DFT results

third TS in the Si-Ge bond-breaking reaction between OH⁻(aq) and the SiGe model cluster SiH(GeH3)2-GeH3, 3 further explicit waters, etchant at 1 mol/L, associative path; at this point: H transfer
functional: B3LYP-D4/C-PCM
Si(central)–Ge(leaving) bond length: 4.097 Å
imaginary frequency magnitude: 1350 cm^-1

solute SiF3-GeH3 in liquid H2O, before any attack on the bond shown by the dash
functional: B3LYP-D4/C-PCM
Si(central)–Ge(leaving) bond length: 2.375 Å

second intermediate in the aqueous cleavage of the Si-Ge bond of Si(OSiH3)2(GeH3)-GeH3 (a cluster model of SiGe under its native oxide) by F⁻, 3 further explicit waters, etchant at 1 mol/L, associative path; at this point: with the bond broken and a new group on the center
functional: B3LYP-D4/C-PCM
Si(central)–Ge(leaving) bond length: 4.076 Å
length of the new Si-F bond: 1.627 Å
∠(new ligand–central atom–leaving group): 167 deg

Si(OH)3-GeH3 cluster model of SiGe at the second transition state of silicon–germanium bond scission by HF2⁻ in aqueous medium, 3 further explicit waters, etchant at 1 mol/L, associative path; at this point: Si-Ge breaks and H transfer
functional: B3LYP-D4/C-PCM
Si(central)–Ge(leaving) bond length: 3.074 Å
imaginary frequency magnitude: 110 cm^-1

first intermediate in the aqueous cleavage of the Si-Ge bond of SiHF2-GeH3 (a cluster model of SiGe) by F⁻, 3 further explicit waters, etchant at 1 mol/L, associative path; at this point: adduct
functional: B3LYP-D4/C-PCM
Si(central)–Ge(leaving) bond length: 2.399 Å

intermediate in the aqueous oxidation of the Si-Ge bond of Si(GeH3)(OH)2-GeH3 (a cluster model of SiGe) by H2O2, 3 further explicit waters, etchant at 1 mol/L, multistep oxidation; at this point: adduct
functional: B3LYP-D4/C-PCM
Si(central)–Ge(leaving) bond length: 2.431 Å

first transition state in the aqueous cleavage of the Si-Ge bond of Si(OSiH3)2(GeH3)-GeH3 (a cluster model of SiGe under its native oxide) by OH⁻, 3 further explicit waters, etchant at 1 mol/L, associative path; at this point: Si-O forms and H transfer
functional: B3LYP-D4/C-PCM
Si(central)–Ge(leaving) bond length: 2.385 Å
imaginary frequency magnitude: 826 cm^-1
forming Si–O bond distance: 2.806 Å
forming bond–leaving group bond angle: 74 deg

SiH(GeH3)(SiH3)-GeH3 cluster model of SiGe at the second transition state of silicon–germanium bond scission by OH⁻ in aqueous medium, 3 further explicit waters, etchant at 1 mol/L, direct path with no adduct; at this point: H transfer
functional: B3LYP-D4/C-PCM
Si(central)–Ge(leaving) bond length: 4.074 Å
imaginary frequency magnitude: 1353 cm^-1

third TS in the Si-Ge bond-breaking reaction between OH⁻(aq) and the SiGe model cluster Si(GeH3)2F-GeH3, 3 further explicit waters, etchant at 1 mol/L, associative path; at this point: H transfer
functional: B3LYP-D4/C-PCM
Si(central)–Ge(leaving) bond length: 4.089 Å
imaginary frequency magnitude: 1210 cm^-1

the fourth transition state in the aqueous cleavage of the Si-Ge bond of SiH(OH)2-GeH3 (a cluster model of SiGe) by water, 3 further explicit waters, in pure water, associative path; at this point: H transfer
functional: B3LYP-D4/C-PCM
Si(central)–Ge(leaving) bond length: 4.172 Å
imaginary frequency magnitude: 836 cm^-1

first transition state in the aqueous oxidation of the Si-Ge bond of Si(GeH3)(OH)2-GeH3 (a cluster model of SiGe) by peracetic acid, 3 further explicit waters, etchant at 1 mol/L, multistep oxidation; at this point: Si-O forms and 2 H transfers
functional: B3LYP-D4/C-PCM
Si(central)–Ge(leaving) bond length: 2.409 Å
imaginary frequency magnitude: 278 cm^-1
forming Si–O bond distance: 2.222 Å
forming bond–leaving group bond angle: 78 deg

second intermediate in the aqueous cleavage of the Si-Ge bond of SiH(GeH3)(OH)-GeH3 (a cluster model of SiGe) by F⁻, 3 further explicit waters, etchant at 1 mol/L, associative path; at this point: with the bond broken and a new group on the center
functional: B3LYP-D4/C-PCM
Si(central)–Ge(leaving) bond length: 4.191 Å
length of the new Si-F bond: 1.639 Å
∠(new ligand–central atom–leaving group): 154 deg

first intermediate for Si-Ge bond breaking with aqueous HF2⁻ as the etching species (SiGe represented by the SiF3-GeH3 cluster), 3 further explicit waters, etchant at 1 mol/L, associative path; at this point: adduct
functional: B3LYP-D4/C-PCM
Si(central)–Ge(leaving) bond length: 2.391 Å

second TS of hydrolytic Si–Ge bond scission by H2O in aqueous Si(OH)3-GeH3 (a molecular model of SiGe), 3 further explicit waters, in pure water, associative path; at this point: Si-Ge breaks and H transfer
functional: B3LYP-D4/C-PCM
Si(central)–Ge(leaving) bond length: 2.986 Å
imaginary frequency magnitude: 133 cm^-1

first transition state in the aqueous oxidation of the Si-Ge bond of Si(GeH3)2(OH)-GeH3 (a cluster model of SiGe) by HO2⁻, 3 further explicit waters, etchant at 1 mol/L, multistep oxidation; at this point: Si-O forms
functional: B3LYP-D4/C-PCM
Si(central)–Ge(leaving) bond length: 2.398 Å
imaginary frequency magnitude: 93 cm^-1
forming Si–O bond distance: 2.401 Å
forming bond–leaving group bond angle: 80 deg

the first intermediate in the aqueous oxidation of the Si-Ge bond of SiH2(OH)-Ge(GeH3)3 (a cluster model of SiGe) by peracetic acid, 3 further explicit waters, etchant at 1 mol/L, multistep oxidation; at this point: adduct
functional: B3LYP-D4/C-PCM
Si(central)–Ge(leaving) bond length: 2.431 Å

third transition state of the Si-Ge cleavage reaction in the aqueous etching of SiGe by HF (modeled with the Si(SiH3)2(OH)-GeH3 cluster), 3 further explicit waters, etchant at 1 mol/L, associative path; at this point: 2 H transfers
functional: B3LYP-D4/C-PCM
Si(central)–Ge(leaving) bond length: 4.167 Å
imaginary frequency magnitude: 1147 cm^-1

aqueous SiH-Ge at a corner of a ten-atom cage cut from silicon and capped with H, as on a (111) face, with Si elsewhere, before any attack on the bond shown by the dash
functional: B3LYP-D4/C-PCM
Si(central)–Ge(leaving) bond length: 2.396 Å

the second intermediate in the aqueous cleavage of the Si-Ge bond of SiH2(OH)-Ge(GeH3)3 (a cluster model of SiGe) by HF, 3 further explicit waters, etchant at 1 mol/L, associative path; at this point: with the bond broken and a new group on the center
functional: B3LYP-D4/C-PCM
Si(central)–Ge(leaving) bond length: 4.237 Å
length of the new Si-F bond: 1.624 Å
∠(new ligand–central atom–leaving group): 92 deg

third intermediate in the aqueous cleavage of the Si-Ge bond of SiH2(GeH3)-GeH3 (a cluster model of SiGe) by HF2⁻ with NH4⁺, 3 further explicit waters, etchant at 1 mol/L, its parts already together, associative path; at this point: with the bond broken and a new group on the center
functional: B3LYP-D4/C-PCM
Si(central)–Ge(leaving) bond length: 5.800 Å

the transition state in the aqueous oxidation of the Si-Ge bond of SiH2(GeH3)-GeH3 (a cluster model of SiGe) by peracetic acid with HF, 3 further explicit waters, etchant at 1 mol/L, its parts already together, one-step oxidation; at this point: Si-O forms, Ge-O forms, Si-Ge breaks, O-O breaks and 2 H transfers
functional: B3LYP-D4/C-PCM
Si(central)–Ge(leaving) bond length: 2.484 Å
imaginary frequency magnitude: 526 cm^-1
forming Si–O bond distance: 1.857 Å
forming bond–leaving group bond angle: 75 deg

SiH2(GeH3)-GeH3 cluster model of SiGe at the second transition state of silicon–germanium bond scission by NH2O⁻ in aqueous medium, 3 further explicit waters, etchant at 1 mol/L, associative path; at this point: Si-Ge breaks
functional: B3LYP-D4/C-PCM
Si(central)–Ge(leaving) bond length: 2.818 Å
imaginary frequency magnitude: 125 cm^-1

gaseous Si(GeH3)(OMe)3⁻, doublet, anion of: (germyl)trimethoxysilane
functional: ωB97X-D3(BJ)
remark: the ion is at best metastable
interatomic distance d(Si-Ge): 2.513 Å
smallest silicon–oxygen internuclear separation (central atom to ligand): 1.687 Å
maximum centre-to-ligand Si–O distance: 1.717 Å
smallest Ge–Si–O bond angle: 95 deg
maximum Ge–Si–O valence angle: 153 deg
minimum bond angle θ(O–Si–O): 97 deg

the second intermediate in the aqueous cleavage of the Si-Ge bond of Si(GeH3)2(OH)-GeH3 (a cluster model of SiGe) by HF2⁻, 3 further explicit waters, etchant at 1 mol/L, associative path; at this point: with the bond broken and a new group on the center
functional: B3LYP-D4/C-PCM
remark: a structure keeps a stray imaginary mode
Si(central)–Ge(leaving) bond length: 4.295 Å
length of the new Si-F bond: 1.649 Å
∠(new ligand–central atom–leaving group): 179 deg